Calculated properties

formula  symmetry  functional  calculated smallest direct gap [eV]
Hf1 Ir1 Li1 Sn1  F-43m  r²SCAN  2.51